We ran DFT-HSE06 on NiCsH [Cmcm] (remark: without LO-TO splitting) and found that its ω_max(Γ) is 1539 cm⁻¹.
When Y2ScInN4 [P4/mmm] (+1.5% biaxial strain in the (001) plane) is calculated with DFT-r2SCAN (remark: without LO-TO splitting), the ω_max(Γ) is 512 cm⁻¹.
We ran DFT-r2SCAN on Cu4CaAs2 [R-3m] (+2.25% shear, axes [0001] and [1-100]) (remark: without LO-TO splitting) and found that its ω_max(Γ) is 217 cm⁻¹.
When CdK3H5 [I4/mcm] is calculated with DFT-r2SCAN (remark: without LO-TO splitting), the ω_max(Γ) is 1472 cm⁻¹.